With hybrid DFT (HSE06), we obtain for the Mg–Ti complex (Mg(Si)–Ti(Si)) in 4H-silicon carbide in P6₃mc (4H polytype, charge 0, spin 1, on the quasi-cubic site of Si and the quasi-cubic site of Si, about C1 symmetry, nucleus: C with 3 Si at 1.85 to 1.87 Å and 1 Mg at 2.14 Å, with the most spin) (remark: the ground state is unsure) a ¹³C Fermi contact term a of 20.7 MHz, a dipolar part of the ¹³C hyperfine interaction, (A∥ − A_iso)/2 of 23.8 MHz, a spin density integrated over the atom's Voronoi cell of 0.506 electrons, a net s-electron spin within the atom's projector augmented-wave sphere of 0.015 electrons and a p-projected spin magnetization within the atom's PAW sphere of 0.272 electrons.
With hybrid DFT (HSE06), we obtain for a substitutional Hg impurity (Hg(C)) in diamond (carbon) (charge +1, spin 3/2, about Td symmetry, nucleus: C with 4 C at 1.52 to 1.55 Å, 2.27 Å from the atom with the most spin, mean of 12 alike) a ¹³C Fermi contact term a of 10.5 MHz, a dipolar part of the ¹³C hyperfine interaction, (A∥ − A_iso)/2 of 1.71 MHz, a spin density integrated over the atom's Voronoi cell of 0.037 electrons, a net s-electron spin within the atom's projector augmented-wave sphere of 0.005 electrons and a p-projected spin magnetization within the atom's PAW sphere of 0.024 electrons.